Y5ScN6 [C2/m], Zr atom occupying a Sc lattice site (Zr_Sc), at the allowed chemical potentials that minimize its formation energy
functional: r2SCAN with HSE06 band edges
remark: Its formation energy is below zero at every Fermi level, so either the crystal takes up this defect in bulk, or a competing phase that would limit it isn't listed
E_f(q = +1, EF = E_VBM): -1.75 eV
E_f(q = 0, EF = E_VBM): -0.69 eV

Rb2Ag4S3 [C2/m], Cd atom occupying an Ag lattice site (Cd_Ag), Wyckoff position 4i (0.49, 0, 0.63), at the chemical potential limit that most favours the defect
functional: r2SCAN with HSE06 band edges
E_f(q = +1, EF = E_VBM): 0.09 eV
E_f(q = 0, EF = E_VBM): 1.00 eV

cobalt phosphoselenide [Pbca], Sb atom occupying a Se lattice site (Sb_Se), at the allowed chemical potentials that minimize its formation energy
functional: r2SCAN with HSE06 band edges
remark: further charges may be stable
E_f(q = 0, EF = E_VBM): 1.66 eV
E_f(q = -1, EF = E_VBM): 1.67 eV

ordered Cd0.25Zn0.75S [P-43m], missing Zn atom (V_Zn), at the allowed chemical potentials that minimize its formation energy
functional: r2SCAN with HSE06 band edges
E_f(q = +4, EF = E_VBM): 1.70 eV
E_f(q = +3, EF = E_VBM): 1.48 eV
E_f(q = +2, EF = E_VBM): 1.46 eV
E_f(q = +1, EF = E_VBM): 2.25 eV
E_f(q = 0, EF = E_VBM): 2.63 eV
E_f(q = -1, EF = E_VBM): 3.23 eV

Ag2BeSiS4 [I-4], S-on-Si antisite defect (S_Si), at the allowed chemical potentials that minimize its formation energy
functional: r2SCAN with HSE06 band edges
E_f(q = -4, EF = E_VBM): 11.59 eV

sphalerite zinc telluride, interstitial W atom (W_i), at the allowed chemical potentials that minimize its formation energy
functional: r2SCAN+rVV10 with HSE06 band edges
E_f(q = +3, EF = E_VBM): 3.38 eV
E_f(q = +2, EF = E_VBM): 3.60 eV
E_f(q = +1, EF = E_VBM): 4.38 eV
E_f(q = 0, EF = E_VBM): 5.72 eV
E_f(q = -1, EF = E_VBM): 8.32 eV
E_f(q = -2, EF = E_VBM): 10.64 eV

Mg3ZnO4 [P-43m], interstitial O, in the growth that favours it most
functional: r2SCAN with HSE06 band edges
remark: further charges may be stable
E_f(q = +1, EF = E_VBM): 1.74 eV
E_f(q = 0, EF = E_VBM): 2.55 eV
E_f(q = -1, EF = E_VBM): 6.33 eV
E_f(q = -2, EF = E_VBM): 10.11 eV

orthorhombic BeSiN2 [Pna21], Si on N's site, site 4a at 0.08 0.62 0.37, in the growth that favours it most
functional: r2SCAN with HSE06 band edges
remark: further charges may be stable
E_f(q = +3, EF = E_VBM): 0.37 eV
E_f(q = +2, EF = E_VBM): 2.12 eV
E_f(q = +1, EF = E_VBM): 4.44 eV
E_f(q = 0, EF = E_VBM): 7.16 eV
E_f(q = -1, EF = E_VBM): 11.05 eV